Computed values

Cu3Au-type InLa3 by DFT-r2SCAN → formation energy -0.4 eV atom⁻¹
AgCu2PS4 (Pmn21, No. 31) by HSE06 with spin-orbit coupling where it matters, at 300 K → hole density-of-states effective mass (HSE06) 0.74 m_0
Cd2GeSiP4 (I-4) by DFT-HSE06 → formation energy -0.2 eV atom⁻¹
Au4ZnIn2Sn3 (P3m1) by DFT-r2SCAN → ρ_calc 10.55 g/cm³, decomposition energy (negative if stable) 23 meV per atom, cohesive energy Ec 3.15 eV atom⁻¹, D(EF) 0.34 per eV per atom